Computed values

We ran r2SCAN+rVV10 on the band of the antisymmetric N-H stretch of NH2 bonded to Si (one mode per cell) at the reacting site before the step N-H* + N-HfCl3* → (N)2HfCl2* + HCl (earlier: HfCl4 binds at N-H and loses Cl as HCl) on β-Si3N4(0001) with 6.0 NH2/nm² and 6.0 NH/nm² (computational cell 1.5 nm² in area) and found that its mean length of the stretching bonds is 1.008 Å and its Cartesian force constant between the bond's two atoms (along the bond) is 43.1 eV/Å².
When Ir_{Al} in wurtzite aluminum nitride [P63mc, no. 186] (charge +1, spin 1/2, about C1 symmetry, nucleus: N with 3 Al at 1.87 to 1.92 Å and 1 Ir at 1.99 Å, 1.99 Å from the atom with the most spin) is calculated with PBEsol on HSE06 geometries, the isotropic ¹⁴N hyperfine coupling a is 8.27 MHz, the axial ¹⁴N hyperfine coupling b (A∥ = a + 2b) is 6.07 MHz, the quadrupole coupling eQVzz/h of ¹⁴N is 2.51 MHz and the net spin on the atom (in its Voronoi cell) is 0.117 electrons.
When an O atom (neighbours Zn at 1.91 Å (which has 3 O), Zn at 2.06 Å (4 O), In at 2.11 Å (6 O), In at 2.17 Å (6 O); 3.09 Å from the defect) at an O vacancy with one H 2.8 Å away (charge 0; as H on metal; the missing O was bonded to 1 Ga and 3 Zn; the metals nearest to the vacant site are Zn at 1.9 Å, In at 2.2 Å, Zn at 2.6 Å, Zn at 2.7 Å and Zn at 3.1 Å) in amorphous InGaZnO4 (cooled at 3 K/ps) is calculated with HSE06 on r2SCAN geometries (remark: a learned potential made the glass; it may ionize in a larger cell; this form is never the stable one in HSE06), the net s spin on the atom (in its PAW sphere) is 0.006 electrons and the net p spin on the atom (in its PAW sphere) is 0.032 electrons.
When a Zn atom (bonded to 4 O; 3.10 Å from the defect) at an O vacancy holding one H (charge -1; as H on metal; the missing O was bonded to 2 In and 1 Zn; nearest metals In at 1.7 Å, Zn at 1.8 Å, In at 2.6 Å, Zn at 2.8 Å and In at 3.0 Å) in a-InZnO (In:Zn = 1:5) is calculated with HSE06 on r2SCAN geometries (remark: such values missed their lab check; a learned potential made the glass; it may ionize in a larger cell; metals trap two of the electrons, and in HSE06 such forms are almost never as stable as charge +1), the quadrupole coupling C_Q of ⁶⁷Zn is 35.1 MHz.
When Ag_{In} in c-indium oxide (on In bonded to 6 O at 2.18 Å on average, magnetization 1 μB per cell at charge +1 and 0 μB per cell at charge 0, not the lowest-energy form at charge 0) is calculated with r²SCAN (remark: a lower electronic state was found; such energies were too low in their lab check), the vertical emission energy if radiative (electron capture at charge +1) is 0.14 eV and the vertical photoionization energy (electron release from charge 0) is 1.62 eV.
We ran LAK on r2SCAN geometries on an O atom (bonded to 1 In, 1 Ga and 2 Zn; 3.20 Å from the defect) at an O vacancy (charge 0; the missing O was bonded to 2 In, 1 Ga and 1 Zn; nearest metals In at 2.3 Å, In at 2.4 Å, Zn at 2.5 Å, Ga at 3.0 Å and Zn at 3.2 Å) in amorphous In-Ga-Zn-O (In:Ga:Zn = 2:1:3) (remark: such values missed their lab check; a learned potential made the glass) and found that its quadrupole coupling C_Q of ¹⁷O is 1.63 MHz.
We ran r²SCAN on F-43m BP with [Si_P] = 1.3×10²¹ cm⁻³ (3.12% of P sites) (neutral dopants in a periodic supercell, lattice constants fixed at the undoped r2SCAN values, -43m site symmetry) (remark: not checked against measurements) and found that its mean nearest-neighbor distance of Si is 2.010 Å, its displacement of Si from the lattice site is 0.00 Å and its mean nearest-neighbor distance of the replaced atom in the undoped host is 1.964 Å.
When an O atom (bonded to 2 In and 2 Zn; 3.42 Å from the defect) at an O vacancy holding one H (charge +1; as H on metal; the missing O was bonded to 1 In and 2 Zn; nearest metals Zn at 1.9 Å, In at 1.9 Å, Zn at 2.4 Å, In at 3.4 Å and In at 3.5 Å) in a-InZnO (In:Zn = 2:1) is calculated with LAK on r2SCAN geometries (remark: such values missed their lab check; a learned potential made the glass; the sign means little, as η is near 1), the quadrupole coupling C_Q of ¹⁷O is 1.48 MHz.
When the gas-phase dissociative ionization e⁻ + SbH2(OtBu) → SbH2 + OtBu⁺ (rearranged) + 2 e⁻ is calculated with B2GP-PLYP-D3(BJ)//ωB97X-D3(BJ) (remark: not checked against measurements), the thermochemical threshold energy at 0 K is 8.60 eV.
We ran DD-r2SCAN on Y_{Zr}–La_{Hf} in HfZrO4 (HZO) [Pc, no. 7] (ordered alloy, ground-state structure in each charge state) (remark: the pair may not be bound; not checked against measurements) and found that its relaxation volume (charge -2, Fermi level at the valence band top) is 22.2 Å³, its relaxation volume (charge -2, Fermi level at the conduction band bottom) is 17.9 Å³, its slope of the formation energy with tensile biaxial strain in the (001) plane (charge -2, Fermi level at the valence band top) is -399 meV/% and its slope of the formation energy with tensile strain under uniaxial stress along [100] (charge -2, Fermi level at the valence band top) is -68 meV/%.
When the reaction O-SiH3* + O → O-SiH2* + OH (hydrogen abstraction by a radical; following O-H* + SiH3(NiPr2) → O-SiH3* + HNiPr2; the grafted Si is bonded to one O of the surface) on hydroxylated α-cristobalite SiO2(101) (single silanols, 4.9 OH/nm²) (simulation box cross-sectional area: 1.63 nm2) is calculated with HSE06-D3(BJ)//r2SCAN+rVV10 (remark: not checked against measurements; its electronic state is in doubt), the reaction energy (from the separated reactants to the adsorbed products, before desorption) is -0.95 eV and the desorption energy of the gaseous product is 0.41 eV.
We ran RPBE on fluorine diffusion along the CSL heterointerface of Rh(111) and N-terminated TaN(0001) in the WC structure (16:13 heterointerface supercell, azimuthal angle 13.9°, misfit strain of 1.5% and 1.5% accommodated in TaN) (remark: the same calculation in r2SCAN missed its lab check; an idealized interface; some host atoms leave their sites in the lowest form; the defect probably lies lower away from the interface) and found that its activation energy in the easiest direction minus the bulk's is -0.62 eV and its activation energy in the easiest direction minus the bulk's, plus the segregation energy is -2.65 eV.
When CH3F* → CH3* + F* on Ir(100) is calculated with harmonic transition-state theory on RPBE//rev-vdW-DF2, the log10 of the backward rate constant in s⁻¹ (300 °C, per site at unit coverages) is -3.7 and the log10 of the reaction probability per collision from the gas (300 °C) is -17.2.
We ran harmonic transition-state theory on rev-vdW-DF2 on the reaction H2* → 2 H* on Al-terminated RuAl(100) precovered with 20.5 H per nm² (slab area 1.07 × 10⁻¹⁴ cm² per cell) (remark: this method missed its lab check on clean surfaces' barriers) and found that its log10 of the forward rate constant in s⁻¹ (200 °C) is -0.1, its log10 of the forward rate constant in s⁻¹ (300 °C) is 2.1, its log10 of the forward rate constant in s⁻¹ (400 °C) is 3.6, its log10 of the backward rate constant in s⁻¹ (300 °C, per site at unit coverages) is 4.5 and its log10 of the reaction probability per collision from the gas (300 °C, if the layer doesn't block it) is -9.4.
We ran transition-state theory on r2SCAN+rVV10 on a Rh monomer on Au(100) (remark: this method missed its lab check on barriers; the adatom is metastable, as it's lower once it enters or rearranges the surface; functionals disagree on its spin; the prefactor is assumed, and may be tenfold off) and found that its rate per path of exchange with a surface atom (25 °C) is 5.4e+07 s⁻¹, its rate per path of exchange with a surface atom (100 °C) is 5e+08 s⁻¹, its rate per path of exchange with a surface atom (250 °C) is 6.4e+09 s⁻¹ and its rate per path of exchange with a surface atom (400 °C) is 2.6e+10 s⁻¹.
When a Ga atom (bonded to 5 O; 3.55 Å from the defect) at an O vacancy holding one H (charge +1; as H on metal; the missing O was bonded to 2 Ga and 2 Zn; nearest metals Zn at 1.9 Å, Ga at 1.9 Å, Zn at 2.4 Å, Ga at 2.4 Å and Zn at 3.4 Å) in amorphous Ga-Zn oxide (Ga:Zn = 2:1) is calculated with HSE06 on r2SCAN geometries (remark: such values missed their lab check; a learned potential made the glass; the sign means little, as η is near 1), the quadrupole coupling C_Q of ⁷¹Ga is -9.8 MHz.